| Crystal | Case | Method | Remark | Result |
|---|---|---|---|---|
| isolated neutral As–Y atom pair | lowest-energy electronic solution found, vs. two non-interacting atoms | scalar-relativistic PBE0 | not checked against measurements | interatomic potential energy U(r) at r = 1.3 Å 46.28 eV; interatomic potential energy U(r) at r = 1.4 Å 30.65 eV; interatomic potential energy U(r) at r = 1.5 Å 19.93 eV; interatomic potential energy U(r) at r = 1.6 Å 12.43 eV; interatomic potential energy U(r) at r = 1.8 Å 3.785 eV; interatomic potential energy U(r) at r = 2 Å -0.525 eV |
| Mg substituting for Ru at the Σ3 (112)[1-10] symmetric tilt grain boundary in CsCl-type RuAl | 1.15 solute atoms per nm² | PBEsol | not checked against measurements | segregation energy from the same sort of site in bulk RuAl (negative if bound) at the most stable site -0.48 eV |
| Ti substituting for Al at the (211) twin boundary in θ-CuAl2 | solute coverage of 2.71 nm⁻² | PBEsol + Landauer transport | the same calculation in r2SCAN missed its lab check on pure metals' clean boundaries; may include another fault beside the boundary; the solute changed the boundary's structure; may not be converged | solute contribution to the specific grain boundary resistance 0.199 fΩ m²; RA product 1.07 fΩ m²; 1 − T̄ (T̄ = mean electron transmission probability) 51.3 %; area-normalized Landauer conductance 0.4811 ×10¹⁵ S/m² |
| H-terminated Si(100)-(2×1) (one H per dimer atom) | band of the bend of CH bonded to two C and Ru (mixed with the skeletal bend at CH bonded to two C and Ru; the 6th highest in wavenumber of 6 such; 5 modes per cell) at the reacting site after the step Si-H* + RuCp2 → Si-Ru(C5H5)* + CpH, 1.2 nm² per periodic cell | r2SCAN+rVV10 | the product may have lower forms | ν̃_harm of the band's lowest-wavenumber component 820 cm^-1; ω_harm (highest mode of the band) 863 cm^-1 |